Within r2SCAN+rVV10, the reaction SiH2Cl* → SiHCl* + H* (decomposition of an adsorbed fragment; the group's H moves to a surface Ge atom that is three or more bonds from its site, and its Si atom bonds to a surface Ge atom that is three or more bonds from its site) at the two atoms of one dimer (Ge-SiH2Cl and Ge-Cl) on otherwise adsorbate-free Si(001)-(2×1) capped by one monolayer of Ge (surface supercell of 2.36 nm²) (remark: this method missed its lab check on barriers; a lower path may exist; a state with two lone dangling bonds may have a lower, spin-polarized form) is found to have a forward activation energy of 2.26 eV.

the tin–antimony neutral-atom pair in isolation (b = 0 trajectory on the lowest electronic state found, as a function of relative translational energy) was studied in scalar-relativistic LDA (remark: not checked against measurements), where its minimum internuclear distance at a collision energy of 1 eV equals 1.962 angstrom, its minimum internuclear distance at a collision energy of 3 eV equals 1.887 angstrom, its minimum internuclear distance at a collision energy of 10 eV equals 1.726 angstrom, its minimum internuclear distance at a collision energy of 30 eV equals 1.508 angstrom, its minimum internuclear distance at a collision energy of 100 eV equals 1.235 angstrom and its minimum internuclear distance at a collision energy of 300 eV equals 0.992 angstrom.

the aqueous cleavage of the Hf-O bond of Hf(OH)3-OY(OH)2(H2O) (a cluster model of doped or mixed HfO2) by HF2⁻ (3 further explicit waters, etchant at 1 mol/L, a path on which the metal first binds the new group) was studied in ωB97M-V/SMD//B3LYP-D4 (remark: this method missed its lab check; rough, as its top isn't a saddle; the metal has fewer neighbors than in many solids, so may react far more easily than its film; the metal may hold too few waters; ωB97M-V's barriers on metals are below measured ones; forms with a further bridge, which can be much lower, were left out), where its electronic part (gas phase) of the Gibbs activation barrier at 25 °C equals 67.9 kJ/mol, its continuum solvation term of the activation Gibbs energy ΔG‡ at 25 °C equals -7.5 kJ/mol, its zero-point vibrational energy (ZPVE) contribution to the Gibbs energy of activation at 25 °C equals -5.5 kJ/mol, its thermal enthalpy term in the activation free energy at 25 °C equals 0.2 kJ/mol and its entropic barrier −TΔS‡ at 25 °C equals -1.4 kJ/mol.

Me-amd* + SiH* formation from SiHN(C(CH3)(NCH3))(CH3)* on a (10-15)-oriented Ru surface (Me-amd: N,N'-dimethylacetamidinate) was studied in optB88-vdW//rev-vdW-DF2 (remark: not checked against measurements), where its surface reaction energy ΔE, each adsorbate in its own cell equals -0.65 eV.

a substrate-free film of 8 cation planes cut parallel to (100) from a halite-type MgO crystal (Fm-3m) ((2×2) cell, 2 HF(ads)/35 Å² on each side) was studied in PBEsol on r2SCAN+rVV10 geometries (remark: not checked against measurements; sensitive to the arrangement of H), where its absolute vacuum-level difference between the two surfaces equals 0.00 eV.

Within HSE06 ΔSCF on r2SCAN+rVV10 geometries, a C atom (in C9H23HfN3; bonded to 3 H and N; C-N 1.45 Å; one of 2 alike) of the adsorbed product of the step O-Hf(NEtMe)3* + H → O-Hf(NEtMe)2(NMeCHMe)* + H2 (earlier: Hf(NEtMe)4 binds at O-H and loses NEtMe as HNEtMe) on α-cristobalite SiO2(101) with 4.9 single silanols per nm² (coverage 0.61 per nm²) (remark: its lab check passed, but had no case like this; the product may have lower forms) is found to have a C 1s core ionization energy (relative to the vacuum level of the surface with no adsorbate, calibrated using one experimental peak) of 290.61 eV.

aluminum (110) surface, bare before adsorption, with 6.7 × 10¹⁴ Cl atoms/cm² adsorbed (cell area 0.90 nm²) was studied in r2SCAN+rVV10, where its number of cleaved back bonds in the supercell equals 0.0.

Within r2SCAN, a freestanding 1.68-nm-diameter nanowire oriented along the [100] direction of cubic Cu (#225) (periodic cell containing 69 atoms) is found to have a fraction of bulk bonds broken in the ideal cut (bond cutoff 3.03 Å) of 15 % and a fraction of atoms with CN < CN_bulk in the ideal bulk-truncated structure of 46 %.

Within scalar-relativistic PBE0, the phosphorus–platinum neutral-atom pair in isolation (b = 0 trajectory on the lowest electronic state found, as a function of relative translational energy) (remark: not checked against measurements; lacks spin-orbit coupling, which matters here) is found to have a minimum internuclear distance at a collision energy of 1 eV of 1.624 angstrom, a minimum internuclear distance at a collision energy of 3 eV of 1.570 angstrom, a minimum internuclear distance at a collision energy of 10 eV of 1.450 angstrom, a minimum internuclear distance at a collision energy of 30 eV of 1.277 angstrom and a minimum internuclear distance at a collision energy of 100 eV of 1.043 angstrom.

Within HSE06, defect complex of W_Ga and H near the interface of amorphous HfO2 on amorphous InGaZnO4 (a-InGaZnO4 side of interface 1, d = 2.8 Å) (remark: one site in one model; binding against interstitial H probably comes from the glass's unlike sites, not an attraction; includes a wider rearrangement of the stack; an unsure charge correction; not checked against measurements) is found to have an E_b(H) referenced to H interstitial 5.8 Å inside a-InGaZnO4, bound > 0, E_F = midgap of a-InGaZnO4 of 0.51 eV.

Within ωB97M-V/C-PCM//B3LYP-D4, the breaking of the Si-N bond by F⁻(aq) in silicon nitride modeled as the cluster SiF3-NHSiH3 (3 additional explicit water molecules, 1 M etchant, associative mechanism) (remark: this method missed its lab check) is found to have a free energy of the Si–N bond-breaking transition state TS4 relative to the isolated reactants at 25 °C of -40.4 kJ/mol and a relative free energy of the product complex (PC) at 25 °C, with the sum of the isolated reactants set to zero of -59.1 kJ/mol.

Within transition-state theory on rev-vdW-DF2//r2SCAN+rVV10, MoCl5 adsorbed on a full inhibitor layer of butanoic acid (bound by nPrCOOH + NH2* → C4H7O2* + NH3; 4.3 per nm²) on amorphous Si3N4 with 4.3 NH2 and 4.3 NH per nm² (1.16 nm² cell, gas at 10 Pa) (remark: not checked against measurements; its electronic state is in doubt; one patch of a glass that a learned potential made; the slab has a lower form; with estimated vibrations) is found to have a log10 of the fractional coverage of physisorbed or chemisorbed intact molecules in equilibrium with the gas at 400 °C, not counting reactions of -9.1.